DFT results

Compound, Space group, Functional, Remark, Pugh's ratio B/G, P-wave velocity V_P [km/s], v_t [km/s], Average acoustic velocity [km/s], Debye temperature [K], Minimum phonon thermal conductivity [W/m·K]
Al₂Ir₂CoTi₂Mg, "P-4m2, tetragonal", r²SCAN, "metallic, and in good metals electrons carry most of the heat", 1.92, 5.78, 3.21, 3.57, 438, 1.2
GaCuY, "P-6m2, hexagonal", r²SCAN, "metallic, and in good metals electrons carry most of the heat", 1.68, 4.95, 2.85, 3.17, 352, 0.83
GdIrSi3, I4mm, r²SCAN, "metallic, and in good metals electrons carry most of the heat", 2.02, 5.21, 2.85, 3.17, 366, 0.91
SnCa₂S, "R-3m, rhombohedral", r2SCAN+rVV10, "metallic, and in good metals electrons carry most of the heat", 1.61, 4.97, 2.90, 3.21, 320, 0.67
C₁₆H₁₂O₂, "P2₁, monoclinic", r2SCAN+rVV10, -, 2.38, 3.77, 1.96, 2.19, 309, 0.96
anti-Ruddlesden-Popper Ba₄Sb₂O, "I4/mmm, tetragonal", r2SCAN+rVV10, -, 1.70, 3.64, 2.09, 2.32, 209, 0.40
LaZn9Al2, I41/amd, r²SCAN, "metallic, and in good metals electrons carry most of the heat", 1.90, 4.73, 2.63, 2.93, 345, 0.87
Rb₃CO₃F, "R-3c, rhombohedral", r²SCAN, -, 2.45, 3.48, 1.79, 2.00, 225, 0.56